r2SCAN+U shifted to the HSE06 gap predicts that Co1 O9 Ru2 Sr3 [P$\bar{3}$m1] has an ordinary refractive index at 589 nm of 3.61 and a refractive index along the c axis at 589 nm of 3.64.
r2SCAN+rVV10 shifted to the HSE06 gap gives Fr1 Hg1 Se3 Tm1 [Cmcm] an index of refraction along a at a wavelength of 589 nm of 2.67, a n$_b$(589 nm) of 2.50 and a refractive index along the c axis at 589 nm of 2.81.
r2SCAN+rVV10 shifted to the HSE06 gap gives Cl6 Cu1 U1 [Cm] a n$_b$(589 nm) of 2.00, a refractive index n for 589 nm light polarised at 38° to the c axis of 2.30 and a refractive index at 589 nm in a direction 41° from the a axis of 2.55.
r2SCAN shifted to the HSE06 gap with spin–orbit coupling predicts that Tl3Y2BiSe6 [C2/m] has a refractive index at 589 nm in a direction 24° from the a axis of 4.05, a n$_b$(589 nm) of 4.02 and a refractive index n for 589 nm light polarised at 41° to the c axis of 4.05.
r2SCAN+U shifted to the HSE06 gap gives Cs2CoTeO6 [C2/m] an index of refraction along a at a wavelength of 589 nm of 1.87, a n$_b$(589 nm) of 1.89 and a refractive index along the c axis at 589 nm of 2.24.
r2SCAN shifted to the HSE06 gap with spin–orbit coupling gives Cl6 O1 Yb4 [P6$_3$mc] an ordinary refractive index at 589 nm of 2.06 and a refractive index along the c axis at 589 nm of 2.10.
r2SCAN shifted to the HSE06 gap gives As1 Ce2 N1 O1 [P3m1] an ordinary refractive index at 589 nm of 3.68 and a refractive index along the c axis at 589 nm of 3.82.
r2SCAN shifted to the HSE06 gap gives F7 O4 Y5 [Aea2] an index of refraction along a at a wavelength of 589 nm of 1.72, a n$_b$(589 nm) of 1.75 and a refractive index along the c axis at 589 nm of 1.75.
r2SCAN shifted to the HSE06 gap predicts that As1 O5 P1 [P2$_1$2$_1$2$_1$] has an index of refraction along a at a wavelength of 589 nm of 1.75, a n$_b$(589 nm) of 1.75 and a refractive index along the c axis at 589 nm of 1.74.
r2SCAN+rVV10 shifted to the HSE06 gap predicts that C$_{16}$H$_{13}$IN$_2$O [P$\bar{1}$] has a RI at 589 nm (close to the ab-plane normal) of 1.75, a refractive index at 589 nm in a direction 38° from the a axis of 1.84 and a 589 nm refractive index along an indicatrix axis inclined at 42° to b of 2.04.
r2SCAN shifted to the HSE06 gap gives O5 Sb1 Ta1 [C2/c] a refractive index along the c axis at 589 nm of 1.98, a n$_b$(589 nm) of 2.04 and a refractive index at 589 nm normal to the bc plane of 2.20.
r2SCAN+rVV10 shifted to the HSE06 gap predicts that Ho1 N1 O4 [Pcca] has an index of refraction along a at a wavelength of 589 nm of 1.82, a n$_b$(589 nm) of 1.99 and a refractive index along the c axis at 589 nm of 1.83.